Computed values

Compound	Space group	Case	Theory	Ionization potential [eV]
SrRhTeO6	P-31c	(10-12) surface, ending in 4 O over RhTe, from the bulk band edges	r²SCAN	5.78
monoclinic Ca4Hf4O11 (calcium hafnium oxide)	Pm	(0 1 0) slab, outermost layer Ca2O, subsurface 2 O, from the bulk band edges	HSE06	3.16
monoclinic C6H4Cl3CsN2O3(0 0 1) slab	P2_1/m	outermost layer Cl (out of HCl), subsurface Cl, C, C, H (out of HCl) and N, from the bulk band edges	r2SCAN+rVV10	6.08
rhombohedral Sc7BCl12(11-20) slab	R3	outermost layer Cl, subsurface Cl and Cl, from the bulk band edges	r²SCAN	4.17